## HfZrAs2S2 in C2
r²SCAN+D3(BJ)-ATM results
density of states N(E) averaged over approximately EF ± 0.4 eV: 0.162 states/eV per atom